## monoclinic HfO2 (space group P21/c), Ba on Hf's site next to a vacancy of O, charge +1, spin 1/2, on the O site with 3 Hf at a mean 2.08 Å, about C1 symmetry, nucleus: Hf with 7 O at 2.06 to 2.25 Å, 3.39 Å from the atom with the most spin
r2SCAN on HSE06 geometries results
remark: this charge is never the stable one; the isotropic part lacks core polarization
¹⁷⁷Hf isotropic hyperfine parameter a_iso: -6.38 MHz
¹⁷⁷Hf anisotropic hyperfine parameter b (A∥ = a + 2b): -0.13 MHz